At the DFT-LDA level, a thin (001)-oriented layer of nickel hydride (NiH) (about 9 Å thick, with V for the outermost Ni) shows a D(E) averaged from about 0.2 eV below to about 0.2 eV above E$_F$ of 0.681 states/eV per atom.

At the PBE+D3(BJ) level, an ultrathin sheet of niobium tin sulfide (NbSnS$_4$) [P2/m] (2 layers) shows a work function φ of 5.7 eV.

At the MACE-MPA-0 (machine-learned potential) level, In$_2$Al$_3$As$_3$P$_2$ [Imm2] shows an enthalpy of formation of -0.4 eV atom⁻¹.

At the r2SCAN meta-GGA level, the (11-20) surface of Mg3P2 [P-3m1] (10.3 Å film) (remark: doubtful: it includes the strain energy of another functional's geometry) shows a surface energy σ of 1.0 J/m^2.

At the SCAN level, a thin (001)-oriented layer of lead selenide (PbSe) (about 9 Å thick) shows an EA of 3.7 eV.

According to GGA-PBE, rhombohedral Al$_4$C$_3$(11$\bar{2}$0) surface (8.3 Å film) has an ionisation energy of 4.6 eV.

At the LDA+U level, a (001) film of MgO (about 8 Å thick, with Ni for the outermost Mg) shows an EA of 3.0 eV.

According to r2SCAN meta-GGA, a (110)-oriented surface of diamond (C) (8.8 Å film, hydrogen-capped) has a distance between the slab's top and bottom atomic planes, not counting H of 7.502 angstrom and a d$_{min}$ (non-H atoms only) of 1.521 angstrom.